crystal	space group	theory	remark	enthalpy of formation [eV atom⁻¹]
Bi2HgSn	Pmmn, #59	HSE06	doubtful: it includes the strain energy of another functional's geometry	0.1
Cu4PdSn	F-43m, #216	HSE06	doubtful: it includes the strain energy of another functional's geometry	-0.1
Au2Co2In3Sb3	P3m1, #156	optPBE-vdW	-	0.0
Hf6CoS2	P-62m	HSE06	doubtful: it includes the strain energy of another functional's geometry	-0.6
AlLaOSe2	P4/nmm, #129	WC	doubtful: it includes the strain energy of another functional's geometry	-2.0
GaGeV2	P63/mmc, #194	r2SCAN	-	0.1
AlFe6Ga	P4/mmm, #123	r2SCAN	-	-0.2
Ga2Mn2Sm	I4/mmm, #139	PBEsol	not the ground state	-0.1
As2MgO6	P-31m, #162	r2SCAN	-	-1.8
Ti2FePtCo2Al2	P-4m2	MS-B86bl	doubtful	-0.8
Al2Mo4NbPt	Pm, #6	r2SCAN	-	-0.3
Fe2Nb4NiPtSn4	I-4, #82	rSCAN	doubtful: it includes the strain energy of another functional's geometry	-0.3